Computed values

1. LaBi$_2$RuO$_8$ in Cmmm: DFT-r2SCAN DOS(E$_F$) 0.27 per eV per atom
2. Cu$_3$SnBr$_2$F$_6$ in C2/m: r²SCAN+U DOS(E$_F$) 0.18 per eV per atom
3. Ba$_2$In$_3$Sn in Cm: DFT-r2SCAN DOS(E$_F$) 0.38 per eV per atom
4. V$_4$ZnGaN$_2$ in P-6m2: DFT-r2SCAN DOS(E$_F$) 0.49 per eV per atom
5. Y$_6$CoRh in Pmn2$_1$: DFT-r2SCAN DOS(E$_F$) 1.00 per eV per atom
6. BaIn$_{11}$Ga in C2/m: DFT-r2SCAN DOS(E$_F$) 0.44 per eV per atom
7. CoNi$_5$ in P-6m2: DFT-r2SCAN DOS(E$_F$) 1.21 per eV per atom
8. SrZrPt in P4/nmm: DFT-r2SCAN DOS(E$_F$) 0.78 per eV per atom
9. Ti$_2$Rh$_5$Ge in Pbam: DFT-r2SCAN DOS(E$_F$) 0.42 per eV per atom
10. eta-carbide Ti$_3$NiAl$_2$C: DFT-r2SCAN DOS(E$_F$) 0.81 per eV per atom
11. α-Ta$_5$Si$_3$ in I4/mcm: DFT-r2SCAN DOS(E$_F$) 0.33 per eV per atom
12. LaAgSi in P6$_3$/mmc: DFT-r2SCAN DOS(E$_F$) 0.15 per eV per atom